Simulation summary

At the DFT (r2SCAN) level, orthorhombic CaTiO3 (space group Pnma) shows an ion-clamped dielectric constant (r²SCAN) of 5.62. As measured, CaTiO3 (Pnma) has an electronic permittivity of 6 (300 K).
At the DFT (r2SCAN) level, the (001) surface plane of ZrTiIr (space group Imma) shows a work function of 3.55 eV.
According to DFT (r2SCAN), the (110) surface of Pb4ZnTiNb2O12 (space group Pm) has a surface energy γ of 0.79 J/m2.
According to DD-r2SCANH, calcium magnesium orthosilicate olivine has a calculated energy gap of 8.66 eV.
According to DFT (r2SCAN), Li3Rh2Ga3 (space group R3m) has a Wulff shape elongation of 1, an equilibrium morphology flatness of 1.15, a Wulff area fraction of the main facet family of 50 %, a Wulff-shape surface energy Σγ_hkl A$_{hkl}$/ΣA_hkl of 0.987 J/m2, a formation energy at a particle size of 5 nm of -0.454 eV atom⁻¹ and a sphericity of the equilibrium crystal shape of 0.89.
At the r2SCAN+rVV10 level, ordered BeSn$_{0.5}$Si$_{0.5}$P$_2$ (space group I$\bar{4}$) shows a modulus of rigidity (G) of 63 GPa and a Young's modulus of 154 GPa.
According to r2SCAN+rVV10, the (001) surface plane of BaSbBr (space group P2$_1$/m) has a surface energy γ of 0.29 J/m2.
According to DFT (r2SCAN), Li$_{18}$Ta$_{17}$TcO$_{36}$ (space group P3m1) (element: Li) has a binding energy of the most easily removed Li atom of 1.37 eV, a potential vs. Li metal for removing the least tightly bound Li atom of 1.37 V, a partial atomic volume of the most easily extracted lithium atom of 0.4 Å3 and a change in net cell magnetisation due to a single neutral Li vacancy of -1 μ_B.
According to DFT (r2SCAN), Ho$_3$ScO$_6$ (space group R$\bar{3}$) has a density of 7.62 g/cm^3 and a formation energy ΔE$_{cp}$ relative to the most competing phases of -7 meV per atom.
According to r2SCAN+rVV10, the (001) surface of Ca5PbGe2 (space group I4/mcm) has a surface energy γ of 1.03 J/m2.
According to DFT (r2SCAN), the (20$\bar{1}$) surface plane of Ag$_3$CdIn (space group P2$_1$/m) has a surface energy γ of 0.72 J/m2.
According to r2SCAN, against HSE06's band edges, Cu in an interstitial position (Cu$_{\mathrm{i}}$) in tetragonal strontium hafnate has a donor energy level below the bottom of the conduction band of 1.05 eV, an acceptor charge transition level referenced to the VBM of 4.68 eV and a deepest defect level measured from the nearest band edge of 2.07 eV.
According to DFT (r2SCAN), the (001) surface plane of Co$_7$Ge$_8$NbTe$_8$ (space group P1) (no spin) (remark: may be polar) has a surface energy γ of 0.68 J/m2.
At the DFT (r2SCAN) level, the (111) surface plane of La$_2$ZnFeO$_6$ (space group C2/m) shows a r2SCAN molecular adsorption energy of NH$_3$ of -0.68 eV.
According to DFT (r2SCAN), the (111) surface plane of V$_6$FeNi (space group Pm$\bar{3}$) has a work function of 3.94 eV.
According to DFT (r2SCAN), the (01$\bar{1}$2) surface plane of PrAgGa$_2$ (space group R$\bar{3}$m) (remark: on (01−12), C next to Pr, H to Ga and Pr) has a DFT-r2SCAN energy of side-by-side CH$_4$ dissociation products of 0.36 eV.